First-principles data

| Compound | Case | Functional | Remark | Result |
|---|---|---|---|---|
| the gas-phase reaction Si(nBu)Cl3 → SiHCl3 + C4H8 | C4H8: 1-butene | PBE0-D3(BJ) | not checked against measurements | ΔH‡ (298 K), one step 306.8 kJ/mol; ΔS‡ (298 K, 1 bar), one step -4 J/(mol K) |
| amorphous indium gallium zinc oxide with an atomic ratio of In:Ga:Zn = 5:1:6 | Ga atom (bonded to 4 O at 1.82 to 1.88 Å), pristine structure from quench run 4 | HSE06 on r²SCAN geometries | such values missed their lab check; a learned potential made the glass | ⁷¹Ga quadrupolar coupling constant C_Q 26.3 MHz |
| gas-phase dissociative electron attachment e⁻ + IrCp(CO)(PH3) → IrCp(CO)⁻ + PH3 | - | PBE0-D3(BJ)//ωB97X-D3(BJ) | not checked against measurements | thermodynamic threshold (T = 0 K) 0.99 eV |
| rearranged form of bare β-Si3N4(0001), after replacing 2 N by 3 O at 0.7 places per nm² | 1.50 nm² supercell | HSE06//r²SCAN+rVV10 | - | VBM of the upper half of the slab vs. vacuum -7.11 eV; conduction band edge of the slab's upper half on the absolute (vacuum) scale -2.97 eV |